Computed values

Formula  Space group  System  Method  Theoretical energy gap [eV]
monoclinic BiTaSe₄  P2/m  two-dimensional crystal, 2-layer stack  PBE+D3(BJ)  0.0
(101̄0)-oriented trigonal In₃Al₃SbP₂As₃ surface  P31m  6.2 Å slab  HSE06@PBE  1.5